formula	symmetry	functional	result
CaAu4ZnIn2	R-3m	r2SCAN	unscreened plasma energy of free electrons 6.39 eV; least unscreened plasma energy over polarisations 4.76 eV; lowest plasmon 10.84 eV; plasmonic quality −ε1/ε2 at 633 nm 0.52; sunlight absorbed by an opaque piece 26 %; daylight through a 10 nm film 18 %
Ba3In4Sn4	Immm	r2SCAN	unscreened plasma energy of free electrons 3.53 eV; least unscreened plasma energy over polarisations 3.00 eV; lowest plasmon 10.50 eV; plasmonic quality −ε1/ε2 at 633 nm 0.10; sunlight absorbed by an opaque piece 40 %; daylight through a 10 nm film 22 %
Pd4SrSi2	No. 136	r2SCAN	unscreened plasma energy of free electrons 4.30 eV; least unscreened plasma energy over polarisations 3.77 eV; lowest plasmon 14.19 eV; plasmonic quality −ε1/ε2 at 633 nm 0.64; sunlight absorbed by an opaque piece 37 %; daylight through a 10 nm film 33 %
Zn2ScCa	No. 123	r2SCAN	unscreened plasma energy of free electrons 4.66 eV; least unscreened plasma energy over polarisations 2.94 eV; lowest plasmon 12.37 eV; plasmonic quality −ε1/ε2 at 633 nm 0.13; sunlight absorbed by an opaque piece 43 %; daylight through a 10 nm film 33 %
Pt4GaSi3	Pm	r2SCAN	unscreened plasma energy of free electrons 4.55 eV; least unscreened plasma energy over polarisations 4.03 eV; lowest plasmon 19.35 eV; sunlight absorbed by an opaque piece 52 %; daylight through a 10 nm film 27 %; width of hyperbolic range 0.00 eV
AlPd7P2Te2	No. 139	r2SCAN	unscreened plasma energy of free electrons 4.88 eV; least unscreened plasma energy over polarisations 1.87 eV; lowest plasmon 16.40 eV; plasmonic quality −ε1/ε2 at 633 nm 0.44; sunlight absorbed by an opaque piece 32 %; daylight through a 10 nm film 19 %
Mn3GeN	No. 221	r2SCAN	unscreened plasma energy of free electrons 4.00 eV; lowest plasmon 15.76 eV; plasmonic quality −ε1/ε2 at 633 nm 0.01; sunlight absorbed by an opaque piece 44 %; daylight through a 10 nm film 27 %; mean interband ε2 from 800 to 2500 nm 28
Hf4C2BiSb	No. 187	r2SCAN	unscreened plasma energy of free electrons 5.16 eV; least unscreened plasma energy over polarisations 3.13 eV; lowest plasmon 18.75 eV; plasmonic quality −ε1/ε2 at 633 nm 0.28; sunlight absorbed by an opaque piece 42 %; daylight through a 10 nm film 31 %
Ba2ScIrO6	Fm-3m	r2SCAN	unscreened plasma energy of free electrons 2.01 eV; lowest plasmon 0.98 eV; width of clear window above plasmon 0.97 eV; sunlight absorbed by an opaque piece 78 %; daylight through a 10 nm film 70 %; mean interband ε2 from 800 to 2500 nm 0.32
Ga2PdY2	No. 12	r2SCAN	unscreened plasma energy of free electrons 3.03 eV; least unscreened plasma energy over polarisations 1.79 eV; lowest plasmon 13.37 eV; plasmonic quality −ε1/ε2 at 633 nm 0.42; sunlight absorbed by an opaque piece 43 %; daylight through a 10 nm film 38 %
AgPt2Ca4	No. 166	r2SCAN	unscreened plasma energy of free electrons 3.45 eV; least unscreened plasma energy over polarisations 3.32 eV; lowest plasmon 10.69 eV; plasmonic quality −ε1/ε2 at 633 nm 0.37; sunlight absorbed by an opaque piece 41 %; daylight through a 10 nm film 35 %
YTiP	P4/nmm	r2SCAN	unscreened plasma energy of free electrons 3.42 eV; least unscreened plasma energy over polarisations 2.22 eV; lowest plasmon 17.11 eV; sunlight absorbed by an opaque piece 52 %; daylight through a 10 nm film 35 %; width of hyperbolic range 0.00 eV
P2Te	No. 12	r²SCAN+rVV10	unscreened plasma energy of free electrons 4.08 eV; least unscreened plasma energy over polarisations 1.94 eV; lowest plasmon 18.21 eV; sunlight absorbed by an opaque piece 55 %; daylight through a 10 nm film 42 %; width of hyperbolic range 1.15 eV
Sr4CdZn	P4/mmm	r2SCAN	unscreened plasma energy of free electrons 3.73 eV; least unscreened plasma energy over polarisations 3.62 eV; lowest plasmon 8.46 eV; plasmonic quality −ε1/ε2 at 633 nm 1.5; sunlight absorbed by an opaque piece 33 %; daylight through a 10 nm film 60 %
PdLa5Ge2	No. 55	r2SCAN	unscreened plasma energy of free electrons 1.62 eV; least unscreened plasma energy over polarisations 1.23 eV; lowest plasmon 12.28 eV; plasmonic quality −ε1/ε2 at 633 nm 0.03; sunlight absorbed by an opaque piece 46 %; daylight through a 10 nm film 29 %
Ga3Au4Sr2Si	No. 115	r2SCAN	unscreened plasma energy of free electrons 4.87 eV; least unscreened plasma energy over polarisations 2.34 eV; lowest plasmon 12.01 eV; plasmonic quality −ε1/ε2 at 633 nm 0.64; sunlight absorbed by an opaque piece 31 %; daylight through a 10 nm film 27 %